DFT results

According to r2SCAN with half a core hole, an O atom (neighbours Ga at 1.83 Å (which has 4 O), Zn at 2.11 Å (5 O), In at 2.24 Å (6 O), In at 2.33 Å (6 O)) in amorphous InGaZnO4 cooled from the melt at 3 K/ps (defect-free, quenched sample 6, 1 eV broadening, energy scale calibrated to ZnO's measured peak) (remark: not checked against measurements; a learned potential made the glass) has a X-ray absorption cross-section σ at O K-edge peak 1 of 3 of 1.18 Mb, a σ_peak (O K-edge, 2nd of 3 peaks) of 1.15 Mb and an oxygen K-edge X-ray absorption cross section at peak 3 of 3 of 0.36 Mb.
According to r2SCAN with a full core hole, an O atom (of a hydroxyl; neighbours In at 2.15 Å (which has 5 O), In at 2.20 Å (6 O), In at 2.25 Å (6 O); H at 0.986 Å; 0.99 Å from the defect) at interstitial H (charge +1; as a hydroxyl; nearest metals In at 2.5 Å, In at 2.7 Å, Ga at 2.7 Å, In at 2.7 Å and In at 2.9 Å) in amorphous In-Ga oxide (In:Ga = 2:1) (1 eV broadening, energy scale calibrated to ZnO's measured peak) (remark: not checked against measurements; a learned potential made the glass) has a X-ray absorption cross-section σ at O K-edge peak 1 of 4 of 0.99 Mb, a σ_peak (O K-edge, 2nd of 4 peaks) of 1.26 Mb, an oxygen K-edge X-ray absorption cross section at peak 3 of 4 of 0.83 Mb and a σ_peak (O K-edge, peak 4 of 4) of 0.80 Mb.
At the r2SCAN with half a core hole level, an O atom (neighbours Zn at 1.92 Å (which has 4 O), Zn at 2.07 Å (5 O), In at 2.08 Å (5 O)) in amorphous oxide of In and Zn in the atomic ratio 5:1 (defect-free, quenched sample 7, 1 eV broadening, energy scale calibrated to ZnO's measured peak) (remark: not checked against measurements; a learned potential made the glass) shows an O K-edge XAS cross section at the maximum of the sole peak of 1.19 Mb.
At the LAK with a full core hole on r2SCAN geometries level, an O atom (neighbours Zn at 1.86 Å (which has 3 O), Ga at 1.90 Å (4 O), Ga at 1.90 Å (4 O); 3.92 Å from the defect) at an O vacancy (charge +2; the missing O was bonded to 2 Ga and 1 Zn; nearest metals Ga at 2.0 Å, Ga at 2.3 Å, Zn at 2.5 Å, Ga at 3.1 Å and Ga at 3.4 Å) in amorphous Ga-Zn oxide (Ga:Zn = 2:1) (1 eV broadening, energy scale calibrated to ZnO's measured peak) (remark: not checked against measurements; a learned potential made the glass; includes a lasting rearrangement of the glass) shows an O K-edge XAS cross section at the maximum of the sole peak of 1.25 Mb.
According to r2SCAN with a full core hole, an O atom (of a hydroxyl; neighbours Ga at 2.05 Å (which has 6 O), Ga at 2.12 Å (5 O), Ga at 2.19 Å (5 O); H at 0.979 Å; 0.98 Å from the defect) at interstitial H (charge +1; as a hydroxyl; nearest metals Ga at 2.5 Å, Ga at 2.5 Å, Ga at 2.6 Å, Ga at 2.8 Å and Ga at 2.8 Å) in amorphous Ga2O3 (a-Ga2O3) (1 eV broadening, energy scale calibrated to ZnO's measured peak) (remark: not checked against measurements; a learned potential made the glass) has an O K-edge XAS cross section at the maximum of the sole peak of 1.73 Mb.
At the LAK with a full core hole on r2SCAN geometries level, an O atom (neighbours Ga at 1.88 Å (which has 4 O), Ga at 1.88 Å (4 O), Ga at 1.94 Å (4 O)) in amorphous In-Ga oxide (In:Ga = 1:5) (defect-free, quenched sample 5, 1 eV broadening, energy scale calibrated to ZnO's measured peak) (remark: not checked against measurements; a learned potential made the glass) shows a X-ray absorption cross-section σ at O K-edge peak 1 of 3 of 1.14 Mb, a σ_peak (O K-edge, 2nd of 3 peaks) of 1.03 Mb and an oxygen K-edge X-ray absorption cross section at peak 3 of 3 of 0.52 Mb.
According to LAK with a full core hole on r2SCAN geometries, an O atom (of a hydroxyl; neighbours Ga at 1.91 Å (which has 4 O), Zn at 2.02 Å (4 O); H at 0.984 Å; 0.98 Å from the defect) at interstitial H (charge +1; as a hydroxyl; nearest metals Ga at 2.5 Å, Zn at 2.5 Å, Zn at 2.8 Å, Ga at 3.0 Å and Zn at 3.3 Å) in amorphous oxide of Ga and Zn in the atomic ratio 1:2 (1 eV broadening, energy scale calibrated to ZnO's measured peak) (remark: not checked against measurements; a learned potential made the glass; includes a lasting rearrangement of the glass) has a X-ray absorption cross-section σ at O K-edge peak 1 of 3 of 1.18 Mb, a σ_peak (O K-edge, 2nd of 3 peaks) of 1.56 Mb and an oxygen K-edge X-ray absorption cross section at peak 3 of 3 of 0.40 Mb.
At the LAK with a full core hole on r2SCAN geometries level, an O atom (neighbours In at 2.06 Å (which has 6 O), In at 2.06 Å (5 O), In at 2.17 Å (6 O)) in amorphous oxide of In and Ga in the atomic ratio 3:1 (defect-free, quenched sample 8, 1 eV broadening, energy scale calibrated to ZnO's measured peak) (remark: not checked against measurements; a learned potential made the glass) shows a X-ray absorption cross-section σ at O K-edge peak 1 of 3 of 0.87 Mb, a σ_peak (O K-edge, 2nd of 3 peaks) of 0.79 Mb and an oxygen K-edge X-ray absorption cross section at peak 3 of 3 of 0.42 Mb.
At the r2SCAN with a full core hole level, an O atom (neighbours Ga at 1.89 Å (which has 4 O), Zn at 2.11 Å (5 O), In at 2.19 Å (6 O), In at 2.43 Å (5 O)) in amorphous multicomponent oxide with In, Ga and Zn cations in a mole ratio of 2:3:1 (defect-free, quenched sample 5, 1 eV broadening, energy scale calibrated to ZnO's measured peak) (remark: not checked against measurements; a learned potential made the glass) shows a X-ray absorption cross-section σ at O K-edge peak 1 of 3 of 0.90 Mb, a σ_peak (O K-edge, 2nd of 3 peaks) of 0.77 Mb and an oxygen K-edge X-ray absorption cross section at peak 3 of 3 of 0.65 Mb.
At the r2SCAN with a full core hole level, the mean spectrum of 64 random O atoms in amorphous multicomponent oxide with In, Ga and Zn cations in a mole ratio of 2:2:1 (defect-free, 1 eV broadening, energy scale calibrated to ZnO's measured peak) (remark: not checked against measurements; a learned potential made the glass) shows an O K-edge XAS cross section at the maximum of the sole peak of 0.94 Mb.
At the r2SCAN with a full core hole level, an O atom (neighbours Zn at 1.95 Å (which has 4 O), Zn at 1.95 Å (4 O), Zn at 1.98 Å (4 O), Zn at 2.06 Å (5 O)) in amorphous oxide of Ga and Zn in the atomic ratio 1:5 (defect-free, quenched sample 2, 1 eV broadening, energy scale calibrated to ZnO's measured peak) (remark: not checked against measurements; a learned potential made the glass) shows a X-ray absorption cross-section σ at O K-edge peak 1 of 3 of 0.94 Mb, a σ_peak (O K-edge, 2nd of 3 peaks) of 1.05 Mb and an oxygen K-edge X-ray absorption cross section at peak 3 of 3 of 0.56 Mb.
According to LAK with a full core hole on r2SCAN geometries, an O atom (neighbours Zn at 1.96 Å (which has 4 O), Zn at 1.97 Å (4 O), Zn at 2.09 Å (5 O), In at 2.10 Å (5 O)) in amorphous oxide of In and Zn in the atomic ratio 1:5 (defect-free, quenched sample 4, 1 eV broadening, energy scale calibrated to ZnO's measured peak) (remark: not checked against measurements; a learned potential made the glass) has a X-ray absorption cross-section σ at O K-edge peak 1 of 4 of 0.99 Mb, a σ_peak (O K-edge, 2nd of 4 peaks) of 0.61 Mb, an oxygen K-edge X-ray absorption cross section at peak 3 of 4 of 0.73 Mb and a σ_peak (O K-edge, peak 4 of 4) of 0.41 Mb.
According to LAK with a full core hole on r2SCAN geometries, an O atom (neighbours In at 2.15 Å (which has 6 O), In at 2.20 Å (5 O), In at 2.25 Å (6 O), In at 2.28 Å (6 O)) in amorphous In2O3 (a-In2O3) (defect-free, quenched sample 6, 1 eV broadening, energy scale calibrated to ZnO's measured peak) (remark: not checked against measurements; a learned potential made the glass) has a X-ray absorption cross-section σ at O K-edge peak 1 of 4 of 1.12 Mb, a σ_peak (O K-edge, 2nd of 4 peaks) of 0.56 Mb, an oxygen K-edge X-ray absorption cross section at peak 3 of 4 of 0.62 Mb and a σ_peak (O K-edge, peak 4 of 4) of 0.46 Mb.
At the LAK with a full core hole on r2SCAN geometries level, an O atom (neighbours Zn at 1.93 Å (which has 4 O), Zn at 1.94 Å (4 O), Zn at 1.94 Å (4 O), In at 2.26 Å (6 O)) in amorphous In-Zn oxide (In:Zn = 1:3) (defect-free, quenched sample 5, 1 eV broadening, energy scale calibrated to ZnO's measured peak) (remark: not checked against measurements; a learned potential made the glass) shows a X-ray absorption cross-section σ at O K-edge peak 1 of 3 of 0.85 Mb, a σ_peak (O K-edge, 2nd of 3 peaks) of 0.90 Mb and an oxygen K-edge X-ray absorption cross section at peak 3 of 3 of 0.52 Mb.
According to LAK with a full core hole on r2SCAN geometries, an O atom (of a hydroxyl; neighbours In at 2.21 Å (which has 6 O), In at 2.23 Å (6 O), In at 2.29 Å (6 O); H at 0.972 Å; 0.97 Å from the defect) at interstitial H (charge +1; as a hydroxyl; nearest metals In at 2.6 Å, In at 2.6 Å, In at 2.6 Å, Ga at 2.7 Å and In at 2.8 Å) in amorphous multicomponent oxide with In, Ga and Zn cations in a mole ratio of 3:1:1 (1 eV broadening, energy scale calibrated to ZnO's measured peak) (remark: not checked against measurements; a learned potential made the glass; includes a lasting rearrangement of the glass) has a X-ray absorption cross-section σ at O K-edge peak 1 of 2 of 1.64 Mb and a σ_peak (O K-edge, 2nd of 2 peaks) of 0.83 Mb.
At the r2SCAN with half a core hole level, an O atom (neighbours Ga at 1.85 Å (which has 4 O), Ga at 1.92 Å (5 O), Zn at 2.02 Å (4 O)) in amorphous Ga-Zn oxide (Ga:Zn = 5:1) (defect-free, quenched sample 8, 1 eV broadening, energy scale calibrated to ZnO's measured peak) (remark: not checked against measurements; a learned potential made the glass) shows a X-ray absorption cross-section σ at O K-edge peak 1 of 3 of 1.23 Mb, a σ_peak (O K-edge, 2nd of 3 peaks) of 0.93 Mb and an oxygen K-edge X-ray absorption cross section at peak 3 of 3 of 0.96 Mb.